Calculated properties

crystal & symmetry & theory & remark & result \\
\hline
Sc$_5$SnS$_4$ & R$\bar{3}$m & PBE & - & E$_{form}$ -1.63 eV/atom \\
FeTiTe$_2$ & P$\bar{3}$m1 & r²SCAN & - & mean atomic volume 22.4 A^3/atom \\
RaCO3 & P63mc & HSE06 & - & E$_{form}$ -2.28 eV/atom \\
V$_2$Cl$_5$F & Fdd2 & r2SCAN+U & - & net magnetic moment μ 0.00 μB per atom \\
Au$_2$Sc$_3$F$_{15}$ & P$\bar{1}$ & r2SCAN+rVV10 & - & rigidity modulus 17 GPa; Young's modulus 43 GPa \\
Li$_2$Fe$_4$O$_7$ & C2 & r2SCAN+U & - & density ρ 3.64 g/cm3; energy relative to the most stable decomposition products 88 meV per atom \\
Sr$_2$AsI$_2$ & C2/m & HSE06 & - & calculated energy band gap 1.59 eV \\
Cr$_3$IrO$_7$F & Amm2 & r²SCAN & - & mean atomic volume 10.0 A^3/atom \\
MgTi$_2$N$_2$Cl$_4$ & C2/m & G0W0@r2SCAN & - & calculated direct–fundamental quasiparticle gap difference (G₀W₀, electron–hole interaction neglected) 0.07 eV \\
KTiF$_4$ & Cmcm & HSE06 & - & calculated smallest direct gap 3.45 eV \\
Na2Li5Cu2Cl11 & P-1 & r²SCAN & - & E$_{form}$ -1.64 eV/atom \\
Y$_2$FeCrO$_6$ & P2$_1$/c & r2SCAN+U & - & net magnetic moment μ 0.00 μB per atom \\
CsFe$_2$(PO$_4$)$_2$ & I$\bar{4}$2m & r²SCAN & - & site magnetic moment (max.) 3.55 Bohr magnetons; magnetisation μ$_{0M}$ 0.00 T; magnetic energy difference ΔE = E$_{other}$ − E$_{FM}$ (lowest-energy other order) -19 meV per magnetic atom \\
Rb$_3$La$_2$Sb$_3$ & Pmmn & r2SCAN+rVV10 & - & net magnetic moment μ 0.00 μB per atom \\
ScFe$_4$B$_8$ & Immm & r²SCAN & the magnetic order is undecided & site magnetic moment (max.) 2.71 Bohr magnetons; magnetisation μ$_{0M}$ 0.00 T; absolute value of the spin polarization at E$_F$ 0.0 %; magnetic energy difference ΔE = E$_{other}$ − E$_{FM}$ (lowest-energy other order) -3 meV per magnetic atom \\
SrPd3H & Pm-3m & r²SCAN & - & E$_{form}$ -0.40 eV/atom \\